Si–N bond cleavage in Si(NHSiH3)2(OH)-NHSiH3 (silicon nitride cluster model) via acid hydrolysis with aqueous H3O⁺, 3 further explicit waters, etchant at 1 mol/L, associative path by LC-ωPBE-D3(BJ)/SMD//B3LYP-D4 (remark: this method missed its lab check; the change with temperature is unreliable; ωB97M-V's Si-N barriers are far below those from measured etch rates) -> base-10 logarithm of the per-bond Eyring rate in s⁻¹ at 80 °C and an etchant concentration of 1 mol L⁻¹ 3.4, base-10 logarithm of the per-bond Eyring rate in s⁻¹ at 160 °C and an etchant concentration of 1 mol L⁻¹ 3.3
amorphous Si3N4 with 4.3 NH2 and 4.3 NH per nm², surface Si atom (bonded to 3 N, and to F of the adsorbate; 2.4 Å below the adsorbate-free surface's top heavy atom) beside reacted NF3 (split into N2 (with N from the slab, with no bond to the surface), 2 × F (on Si) and HF (with H from the slab, with no bond to the surface)), coverage 0.86 per nm² by r²SCAN ΔSCF on r²SCAN+rVV10 geometries (remark: its lab check passed, but had no case like this; one small patch, and a learned potential made the glass; the surface is metastable, as it has a lower form; other products may be lower) -> binding energy Eb of the silicon 2p3/2 level with respect to the vacuum level of the surface without adsorbates (calibrated to one measured line) 105.76 eV, Si 2p3/2 CLS relative to the substrate component 0.53 eV, initial-state contribution to the substrate-referenced silicon 2p3/2 binding-energy shift 0.16 eV, final-state component of the Si 2p3/2 CLS (referenced to the substrate line) 0.37 eV
Cl atom transfer from adsorbed AlBrCl3 to the Al-terminated Al3Ta(110) surface, leaving AlBrCl2* by optB88-vdW//rev-vdW-DF2 (remark: this method puts whole depositions too far uphill) -> ΔEr (each adsorbed species calculated separately) -0.21 eV
perovskite-structured SrTiO3, (110) film clamped to the lattice of SrNbO3, space group Cc by GGA-PBEsol (remark: not checked against measurements) -> calculated band gap 2.32 eV
amorphous In-Ga-Zn oxide (In:Ga:Zn = 1:3:6), Zn atom (bonded to 5 O; to 4 O without the defect; 2.37 Å from the defect) at interstitial H (charge -1; as a hydroxyl; nearest metals Zn at 2.4 Å, Zn at 2.4 Å, In at 2.6 Å, Zn at 2.7 Å and Zn at 2.7 Å) by r2SCAN meta-GGA (remark: such values missed their lab check; a learned potential made the glass; metals trap two of the electrons, and in HSE06 such forms are almost never as stable as charge +1) -> zinc-67 quadrupolar coupling C_Q -12.7 MHz, asymmetry parameter of the nuclear quadrupole interaction 0.27
bare (110)-oriented tungsten surface, Cl atom (bonded to 3 W of the surface) of the adsorbed product of the step MoCl5 → MoCl4* + Cl*, coverage 0.88 per nm² by r²SCAN+rVV10 (remark: the product may have lower forms) -> shortest Cl–W bond length to the surface 2.48 Å, maximum bond length r_max(Cl–W_surf) 2.60 Å, perpendicular height above the outermost heavy atom of the adsorbate-free substrate 1.9 Å
gas-phase ion-pair formation e⁻ + InCl(NEt2) → In(NEt2)⁺ + Cl⁻ + e⁻ by B2GP-PLYP-D3(BJ)//ωB97X-D3(BJ) (remark: not checked against measurements) -> thermochemical reaction threshold ΔE(0 K) 5.61 eV
4H-SiC (space group P63mc), As migration by the vacancy mechanism, path: the lowest for long-range travel within one plane, on Si's site, paired with a vacancy of Si, charge -2 by r2SCAN meta-GGA (remark: a rival form or path lies close; the supercell may bias an open shell's anisotropy; not checked against measurements) -> activation energy for migration under hydrostatic strain, volume change -1.5% 2.909 eV, activation energy for migration under hydrostatic strain, volume change +1.5% 2.980 eV, migration energy at -2% biaxial strain in the (001) plane 3.007 eV, migration energy at +2% biaxial strain in the (001) plane 2.912 eV, migration energy at -1% strain under uniaxial stress along [100], most favorable orientation 2.916 eV, migration energy at +1% strain under uniaxial stress along [100], most favorable orientation 2.928 eV
free-standing (001) slab of monoclinic (P21/c) ZrO2 with 8 cation layers, bare by r²SCAN+rVV10 (remark: not checked against measurements) -> cation Bader charge averaged over cation layer 1 on both sides (layer 1 = outermost) 2.60 e, cation Bader charge averaged over cation layer 2 on both sides (layer 1 = outermost) 2.67 e, cation Bader charge averaged over cation layer 3 on both sides (layer 1 = outermost) 2.67 e, cation Bader charge averaged over cation layer 4 on both sides (layer 1 = outermost) 2.67 e
amorphous InGaZnO4 cooled from the melt at 3 K/ps, O atom (bonded to 2 In, 1 Ga and 1 Zn at 1.90 to 2.27 Å) (the higher in coupling of 2 such), defect-free, quenched sample 8 by r2SCAN meta-GGA (remark: such values missed their lab check; a learned potential made the glass) -> ¹⁷O quadrupole coupling C_Q (eQV_zz/h) -1.41 MHz, asymmetry parameter of the nuclear quadrupole interaction 0.47
3C-GaP, substitutional Ta impurity at the Ga site by r²SCAN with HSE06 band edges -> zero-phonon line (ZPL) for electron capture at q = +1 1.46 eV, relaxation energy for electron capture in charge state +1 0.14 eV, mean phonon energy of the q → q − 1 electron-capture transition with q = +1 30 meV, S (Huang–Rhys, lower bound) for e⁻ capture at q = +1 4.8, classical barrier for electron capture by multiphonon emission at a center of charge +1 2.99 eV, photoluminescence linewidth at 300 K for recombination of a conduction-band electron with the defect in charge state +1 0.21 eV
alpha-quartz SiO2, substitutional Ir impurity at the Si site, charge 0, spin 3/2, about C1 symmetry, nucleus: O with 1 Si at 1.62 Å and 1 Ir at 1.86 Å, 1.86 Å from the atom with the most spin, mean of 2 alike by HSE06 hybrid DFT -> oxygen-17 hyperfine interaction tensor eigenvalue closest to zero -5.74 MHz, ¹⁷O principal hyperfine coupling constant (middle by magnitude) 6.23 MHz, ¹⁷O principal hyperfine coupling constant (largest in magnitude) -22.1 MHz, core-polarization contribution to the ¹⁷O isotropic hyperfine coupling constant 10.4 MHz